AlMe3 adsorbed on fluorinated monoclinic HfO2(001), with 7.6 bridging F per nm², intact molecule, surface coverage 0.95 nm^-2 by RPA+rSE@PBEsol//r2SCAN+rVV10 (remark: not checked against measurements; one of several forms of this termination; counts from the monomer, though the vapour can be largely dimers; the surface is metastable, as it has a lower form) → adsorbate binding energy E_b (more negative = stronger binding) -1.68 eV
gaseous Ta(NtBu)F, name: (tert-butylimido)fluorotantalum by ωB97M-V//ωB97X-D3(BJ) (remark: spin-contaminated) → ground-state spin multiplicity (2S + 1) 1
gas-phase reaction AlH3(OH2)⁻ (weakly bound complex) → AlH2(OH2) + H⁻ by ωB97M-V//ωB97X-D3(BJ) (remark: not checked against measurements; the ion is at best metastable; a dipole-bound anion wouldn't show in this basis) → energy of dissociation at 0 K 2.93 eV
aqueous cleavage of the Si-O bond of Si(OSi(OH)3)F2-OSi(OH)3 (a cluster model of SiO2) by HF with H3O⁺, 1 M pre-complexed etchant, +3 explicit H2O, associative route by PBE0-D3(BJ)/SMD//B3LYP-D4 (remark: this method missed its lab check) → overall free-energy barrier ΔG‡ (25 °C, largest climb from the reactants or any earlier minimum) 47.6 kJ mol⁻¹, log10(k_Eyring/s⁻¹) per bond at 25 °C with 1 mol/L pre-associated etchant 4.4
aqueous cleavage of the Si-N bond of Si(NH2)2F-NHSiH3 (a cluster model of silicon nitride) by H2O2 (keeping its O-O bond), with 3 extra explicit water molecules and 1 M etchant, via an associative route by PBE0-D3(BJ)/SMD//B3LYP-D4 (remark: this method missed its lab check; probably overstates the barrier, as another protonated group would leave first; ωB97M-V's Si-N barriers are far below those from measured etch rates) → overall free-energy barrier ΔG‡ (25 °C, largest climb from the reactants or any earlier minimum) 50.2 kJ mol⁻¹, log10(k_Eyring/s⁻¹) per bond at 25 °C with 1 mol/L etchant 4.0
SrAg5 (P6/mmm, No. 191), (10-10) single crystal, transport along [0001], fully diffuse surface scattering (p = 0) by r2SCAN + a Boltzmann size-effect model (remark: not checked against measurements; its bulk resistivity comes from a calculation that missed its lab check) → line resistivity at 295 K (5 nm CD, aspect ratio 1) 16.9 μΩ·cm, line resistivity at 295 K (10 nm CD, aspect ratio 1) 10.6 μΩ·cm, line resistivity at 295 K (20 nm CD, aspect ratio 1) 7.49 μΩ·cm
gas-phase dissociative ionization e⁻ + ZrCl4(NHMe2) → ZrCl3(NHMe2)⁺ + Cl + 2 e⁻ by ωB97M-V//ωB97X-D3(BJ) (remark: not checked against measurements) → thermochemical onset at 0 K 10.68 eV
amorphous Al2O3 with 7.2 OH/nm², H2 adsorbed on a full inhibitor layer of chlorotrimethylsilane (bound by SiMe3Cl + H* → SiC3H9* + HCl; 2.7 per nm²), 1.11 nm² supercell by ωB97M-V//r2SCAN+rVV10 (remark: r2SCAN+rVV10 missed its lab check on layers' densities and losses; one patch of a glass that a learned potential made; the slab has a lower form) → energy change on adsorption of the intact molecule (negative if bound) -0.07 eV
BN (boron nitride) (F-43m, No. 216), Mg_B defect, atoms exchanged with reservoirs of the pure elements by HSE06 (remark: not checked against measurements) → formation energy with the Fermi level at midgap 5.28 eV, thermodynamically stable charge state at E_F = E_VBM + E_g/2 -1 e, defect formation energy at the valence band maximum (q = 0) 7.35 eV, defect formation energy at the valence band maximum (q = -1) 8.18 eV
clean tungsten (110) surface, tetrakis(ethylmethylamido)hafnium adsorbed on a full inhibitor layer of butanal (bound by butanal → C4H7O* + ½ H2; 4.0 per nm²), A = 1.48 nm², P = 10 Pa by transition-state theory on optB88-vdW//r2SCAN+rVV10 (remark: not checked against measurements; with estimated vibrations) → lg θ_eq for molecular adsorption at 250 °C, with no reactions considered -8.6
gas-phase dissociative electron attachment e⁻ + B(vinyl) → B + C2H3⁻ by PBE0-D3(BJ)//ωB97X-D3(BJ) (remark: not checked against measurements) → thermochemical onset at 0 K 3.69 eV
amorphous SiO2 with 4.1 OH/nm², Mo(C6H6)2 adsorbed on a full inhibitor layer of (dimethylamino)trimethylsilane (bound by SiMe3(NMe2) + H* → SiC3H9* + C2H7N; 2.8 per nm²), 1.45 nm² supercell by transition-state theory on HSE06-D3(BJ)//r2SCAN+rVV10 (remark: not checked against measurements; a structure isn't fully relaxed; one patch of a glass that a learned potential made; the slab has a lower form; with estimated vibrations) → Arrhenius activation energy of molecular desorption at 250 °C 0.53 eV, 150 °C rate constant for desorption as the intact molecule, as log10(k/s⁻¹) 10.1, 250 °C rate constant for desorption as the intact molecule, as log10(k/s⁻¹) 11.3, 350 °C rate constant for desorption as the intact molecule, as log10(k/s⁻¹) 12.1